clean Si(001)-2×1 with rebonded SB steps, reaction SiH3Cl(g) → SiH2Cl* + H* (dissociative adsorption) at two neighbouring rebonded atoms at a step's foot (bare Si and bare Si), 4.73 nm² cell / RPBE//r²SCAN+rVV10 (remark: r2SCAN+rVV10 missed its lab check on barriers; the steps were kept buckled, though a level form with spins is lower in some methods) / barrier height referenced to the adsorbed state 0.13 eV / ETS relative to separated reactants 0.22 eV / max(Ej − Ei) over all states i and later states j of the reaction path 0.22 eV
α-quartz SiO2(10-10) with 7.6 vicinal silanols per nm², etch step (*O)3Si(OH) + HF(g) + HF(g) → (*O)3SiF + HF(g) + H2O(g) (HF replacing OH, with a second HF as the proton's relay), 1.31 nm² cell / HSE06-D3(BJ)//r²SCAN+rVV10 (remark: r2SCAN+rVV10 missed its lab check on barriers) / E_act (adsorbed reactants → TS) 1.10 eV / TS energy relative to isolated reactants -0.01 eV / reverse barrier from the adsorbed products 0.92 eV / max(E_later − E_earlier) over all pairs of states on the reaction pathway, desorption included 1.17 eV
2×1-reconstructed clean Si(001), reaction PH3(g) → PH2* + H* (dissociative adsorption) at the two atoms of one dimer (bare Ge and bare Ge), 2.36 nm² surface cell / r²SCAN+rVV10 (remark: this method missed its lab check on barriers; the adsorbed state is at another site) / barrier height referenced to the adsorbed state 1.06 eV
amorphous Si₃N₄ with 4.3×10¹⁴ cm⁻² NH₂ and 4.3×10¹⁴ cm⁻² NH, reaction N-H* + ZrCp(NMe2)3 → N-Zr(C5H5)(NMe2)2* + HNMe2 (ZrCp(NMe2)3 = (cyclopentadienyl)tris(dimethylamido)zirconium), 1.16 nm² supercell / rev-vdW-DF2//r²SCAN+rVV10 (remark: r2SCAN+rVV10 missed its lab check on barriers; its edge-sharing tetrahedra may be unusually reactive; one patch of a glass that a learned potential made; the slab has a lower form) / surface reaction barrier starting from the adsorbed state 0.55 eV / ETS relative to the separated reactants -0.42 eV